HISS gives FeMnB$_{2}$ in Amm2, No. 38 ((001) in-plane biaxial strain of +4.5%) (remark: doubtful) a ΔE vs. the undeformed cell of 32.13 meV atom⁻¹ and a half-trace of the in-plane stress tensor (compression negative) of 11.92 GPa. SevenNet-l3i5 (machine-learned potential) predicts that Pb3SeTe2 in Immm (-1% biaxial strain in the (001) plane) has a ΔE vs. the undeformed cell of 1.544 meV atom⁻¹ and a half-trace of the in-plane stress tensor (compression negative) of -0.747 GPa. DFT-r2SCAN predicts that Mg2CdZnTe4 in Cm (+1.5% uniaxial strain along [010]) has a ΔE vs. the undeformed cell of 0.966 meV atom⁻¹ and a uniaxial stress (tension positive) of 0.622 GPa. PET-OMAD-S+D3(BJ) (machine-learned potential) predicts that Mo$_{2}$W$_{2}$S$_{7}$Se in P3m1, No. 156 ((0001) in-plane biaxial strain of +1.5%) has a ΔE vs. the undeformed cell of 6.937 meV atom⁻¹ and a half-trace of the in-plane stress tensor (compression negative) of 4.321 GPa. DFT-r2SCAN predicts that anatase-type ZrO2 in I41/amd (+2.4% biaxial strain in the (110) plane, other dimensions held) has a ΔE vs. the undeformed cell of 18.43 meV atom⁻¹ and a half-trace of the in-plane stress tensor (compression negative) of 8.517 GPa. r²SCAN+D3(BJ)-ATM gives Sn$_{4}$HfS$_{6}$Se$_{4}$ in P3m1, No. 156 ((0001) in-plane biaxial strain of +0.75%) a ΔE vs. the undeformed cell of 1.272 meV atom⁻¹ and a half-trace of the in-plane stress tensor (compression negative) of 1.104 GPa. optB88-vdW predicts that Zn$_{3}$Hg$_{2}$S$_{2}$Te$_{3}$ in R3m, No. 160 (sheared by +3% between the [1$\bar{1}$00] and [11$\bar{2}$0] axes) has a ΔE vs. the undeformed cell of 1.251 meV atom⁻¹ and a shear component of the stress tensor of 0.494 GPa. rVV10 gives TiZrTe$_{4}$ in P2/m, No. 10 (uniaxial strain ε = -1% along [001]) a ΔE vs. the undeformed cell of 0.637 meV atom⁻¹ and a uniaxial stress (tension positive) of -0.686 GPa.